First-principles data

VPbO2 [R-3m] was studied in HISS, where its mean atomic volume equals 14.3 Å3/atom. Within PET-OMat-S (machine-learned potential), Ca1 In4 Ti2 [No. 139] is found to have a bulk modulus B0 of 61 GPa. Within r²SCAN+rVV10, CsCl-type TiIr is found to have an electronic DOS in a window of about ±0.2 eV centered on the Fermi energy of 1.695 states/eV per atom. Al1 Mo1 Nb2 [No. 225] was studied in PET-OMat-S (machine-learned potential), where its mean atomic volume equals 17.0 Å3/atom. Within GGA-PBEsol, Pt1 Ti5 [No. 12] is found to have a mean atomic volume of 15.9 Å3/atom. Mo1 S6 Ti1 W1 [No. 156] was studied in r²SCAN+rVV10, where its electronic DOS in a window of about ±0.2 eV centered on the Fermi energy equals 0.179 states/eV per atom. Within r²SCAN, Mo1 Ni7 [No. 225] is found to have a lattice constant a of 7.082 Å, a D_calc of 9.478 g/cm³, an average nearest-neighbor distance of 2.504 Å, a distance from molybdenum to the closest atom in its first coordination shell of 2.504 Å and a largest Mo–ligand distance in the first coordination shell of 2.504 Å. γ-magnesium hydride [No. 60] (uniaxial strain ε = +0.8% along [010]) was studied in MACE-MPA-0 (machine-learned potential), where its strain energy per atom equals 0.140 meV per atom and its uniaxial stress (tension positive) equals 0.552 GPa. As measured, unstrained Gd3Al5O12 (garnet, Ia-3d) has an optical gap of 5.87 eV (UV/vis absorption). Gd₃Al₅O₁₂ (gadolinium aluminum garnet) [No. 230] (with the lattice vectors of Gd₃Ga₅O₁₂) was studied in HSE06, where its calculated energy gap equals 5.75 eV. Within PET-OMat-S (machine-learned potential), Ag1 Cu4 Ni3 [No. 10] (remark: without LO-TO splitting) is found to have a top zone-centre optical mode of 277 cm^-1. F4 H2 Sr1 [No. 70] (with the lattice vectors of CaH₂F₄) was studied in DD-RSH-CAM, where its calculated energy gap equals 14.65 eV. Within MACE-MPA-0 (machine-learned potential), Ag1 Cu1 O2 [No. 14] ([100], [010] shear strain component = +1.8%) is found to have a strain energy per atom of 0.438 meV per atom and a tangential stress of 0.627 GPa. Sr3MgO4 [Pm-3m] was studied in GW (G0W0 from r²SCAN), where its calculated energy gap equals 4.03 eV. Mg2 Mn1 Zr2 [No. 139] was studied in GGA-PBEsol, where its electronic DOS in a window of about ±0.2 eV centered on the Fermi energy equals 0.753 states/eV per atom. Within HSE06+D3(BJ), LuOBr (lutetium oxybromide) [No. 59] (with the lattice vectors of ScOBr) is found to have an average electron effective mass of 0.78 m_0. Within HSE06, Mg4 Ni1 Pt1 S8 [No. 12] (remark: doubtful: the average over energy may be far from the value at the Fermi level itself, and can even change the other way) is found to have an electronic DOS in a window of about ±0.4 eV centered on the Fermi energy of 0.152 states/eV per atom. Within WC, Cu4 Ge1 Si3 Zr4 [No. 6] (remark: doubtful: it includes the strain energy of another functional's geometry) is found to have a ΔHf of -0.71 eV/atom. Ga1 Y1 Zn1 [No. 44] was studied in OFR2, where its electronic DOS in a window of about ±0.2 eV centered on the Fermi energy equals 0.603 states/eV per atom. Within rev-vdW-DF2, F2 Ni1 S1 Se5 [No. 1] (remark: doubtful: two programs disagree under rev-vdW-DF2) is found to have an average electron effective mass of 0.96 m_0. Cd3Hg2SSe4 [R3m] (+2% uniaxial strain along [0001]) was studied in r²SCAN, where its mean strain normal to the load axis equals -0.623 %. Be1 Mg1 Se2 [No. 122] was studied in PET-OMat-S (machine-learned potential), where its wavenumber of the lowest-lying optical phonon at the Brillouin zone centre (negative if imaginary) equals 94.13 cm^-1. Ag2 Al1 S1 Sc1 Te3 [No. 1] was studied in r²SCAN, where its harmonic average of the effective mass of holes over crystal directions equals 0.719 m_0. In2Hf3N4 [P-3m1] was studied in HSEsol, where its electronic DOS in a window of about ±0.2 eV centered on the Fermi energy equals 0.156 states/eV per atom. Ni4 Pt1 Si6 W1 [No. 99] was studied in HSE06, where its calculated energy gap equals 0.00 eV. Within r²SCAN, In2 Lu6 Zn1 [No. 189] is found to have a mean atomic volume of 26.0 Å3/atom. Within GGA-PBEsol, Li₆UO₆ (hexalithium uranate) [No. 166] (ε_biax = +2% in the (0001) plane) is found to have a calculated energy gap of 2.19 eV. Cd3 Pb1 S3 Se1 [No. 160] (external pressure of 4 GPa) was studied in HSE06, where its calculated Eg^dir equals 1.994 eV. Within LDA, Ca3 Cr2 O7 [No. 139] (remark: not the ground state) is found to have a magnetization M of 0.28 Bohr magnetons per atom. Within HSE06, Au3 Cu1 Re1 [No. 15] (ε_biax = -3% in the (100) plane) is found to have a calculated energy gap of 0.00 eV. Ga1 Pt2 Sc3 [No. 71] was studied in r²SCAN, where its electronic DOS in a window of about ±0.2 eV centered on the Fermi energy equals 0.491 states/eV per atom. Within r²SCAN, Al1 N4 Sc3 [No. 12] is found to have a D_calc of 4.223 g/cm³ and an average nearest-neighbor distance of 2.166 Å. Within N12, Cs1 K1 Mg4 Na2 P4 [No. 107] is found to have a calculated energy gap of 1.36 eV.